Calculated properties

[r²SCAN] BaAu11Zn (C2/m): lattice parameter along the a axis = 5.541 Å, b-axis lattice constant = 13.21 Å, unit-cell parameter c = 7.249 Å, β (conventional cell) = 108.0 degrees
[r²SCAN] LaMnRuC2 (I-4m2), neutral Ru vacancy, 25-atom cell: average outward breathing displacement of the defect's nearest neighbours = 0.098 Å, largest atomic shift in the host crystal = 0.198 Å
[HSE06] rutile MgF2 (P4_2/mnm), (001) face, 13.8 Å slab: nearest-neighbor distance averaged over all atoms = 1.945 Å, slab thickness between the outermost nuclei = 12.28 Å, separation of the closest pair of atoms = 1.873 Å
[PBEsol] CoCrP2 (Pmc2_1): magnetic moment per atom = 0.21 Bohr magnetons per atom
[r2SCAN-L] PbSnSSe (P2/m), neutral Se_{Sn} center (next to 4 S and 2 Se), relative to the pure elements, supercell of 32 atoms (remark: doubtful: it includes the strain energy of another functional's geometry): formation enthalpy = 2.09 eV
[PBEsol] ordered InP0.5As0.5 (P3m1), neutral V_{As} center (site 1 of 4), relative to the pure elements, supercell of 48 atoms (remark: doubtful): formation enthalpy = 2.27 eV
[HSE06+D3] ordered ZrSe1.5Te0.5 (Cc), atomically thin sheet, thickness of 2 layers: computed energy band gap = 0.67 eV
[r²SCAN] Mg3Nb6O11 (P-3m1), Re_{Nb} center, substitution level 1/12: lattice parameter along the a axis = 6.037 Å, unit-cell parameter c = 7.443 Å, mean dopant–neighbour distance over the 5 closest atoms = 2.119 Å, change in cell volume per atom = -0.767 %
[r²SCAN] MgO (Fm-3m), Y substituting for Mg, 1 in 27: lattice parameter along the a axis = 4.254 Å, mean dopant–neighbour distance over the 6 closest atoms = 2.206 Å, change in cell volume per atom = 4.322 %
[HSE06] MgLa2VO6 (R-3), neutral antisite vanadium on the lanthanum sublattice, 30 atoms per supercell (remark: doubtful): computed width of the largest electronic gap close to E_F = 2.416 eV
[PBEsol] YPd2Sn (P6_3/mmc), neutral Pd_{i} center, relative to the pure elements, supercell of 32 atoms: formation enthalpy = -0.23 eV
[BEEF-vdW] Nb3B2 (P4/mbm), (101) surface, 7.2 Å film: computed energy band gap = 0.00 eV [experimental value: bulk Nb3B2 (P4/mbm): band gap = 0 eV (metallic, no gap)]
[DD-RSH-CAM] Cs4HF3 (Pm-3m), O_{F} center, substitution level 1/12: computed energy gap between occupied and unoccupied states = 4.641 eV, total spin magnetic moment of the cell = 1 μ_B, largest single-site spin moment (m_max) = 0.974 μ_B
[PET-OMat-S (machine-learned potential)] Zn2MgCdS3Se (Pm): volume per atom = 23.2 Å^3/atom
[GAM] Mg2MnO3 (C2/m), In_{Mg} center, substitution level 1/8 (remark: doubtful: it includes the strain energy of another functional's geometry): ΔE_sub = 4.43 eV
[r²SCAN] Zr3C (R-3m): density of states N(E) averaged over approximately E_F ± 0.2 eV = 0.970 states/eV per atom, ⟨v_F⟩ = 2.776 10⁵ m/s